First-principles data

HfZrGeP [R3m] was studied in r2SCAN meta-GGA (remark: doubtful), where its resistivity ρ at 300 K equals 137.8 μΩ·cm. Within B3PW91, Be₃Zn₃Se₅Te [P3m1, trigonal] is found to have a computed VBM–CBM gap of 2.19 eV. Within SOGGA, HfPt [P4/nmm, tetragonal] (remark: without LO-TO splitting) is found to have a maximum zone-center phonon frequency (no LO-TO splitting) of 154 cm⁻¹. Within HSE06 hybrid DFT, Rb₂NbMnF₆ [Fm3̄m, cubic] (remark: doubtful: a reported test of magnetic order or of stability may not show what is said of it) is found to have a net magnetization of 0.20 Bohr magnetons per atom. NbW₂C₂ [R3̄m, rhombohedral] was studied in HSE06 hybrid DFT, where its elastic tensor component C33 equals 576.3 GPa, its elastic tensor component C44 equals 126.9 GPa, its polycrystalline Poisson's ratio ν (Hill average) equals 0.293, its longitudinal wave speed c_L in a polycrystal equals 6.409 km/s, its transverse sound velocity v_t of the polycrystalline aggregate equals 3.467 km/s and its Debye temperature Θ_D from the average sound velocity equals 506.1 K. ThSe₂Cl₂ [C2/m, monoclinic] (under biaxial strain of +3% in the (001) plane, other dimensions fixed) was studied in HSE06+D3(BJ), where its computed minimum direct band gap equals 1.955 eV, its strain-induced change in total energy equals 11.95 meV per atom and its half-trace of the in-plane stress tensor (compression negative) equals 2.146 GPa. CsK2Cu3As2 [R-3m] (at 2 GPa) was studied in WC, where its computed VBM–CBM gap equals 0.78 eV. Within r2SCAN meta-GGA, NiBi2 [C2/m] is found to have a distance from bismuth to the closest atom in its first coordination shell of 2.717 angstrom and a longest Bi–X distance (X = first-shell neighbor) of 2.931 angstrom.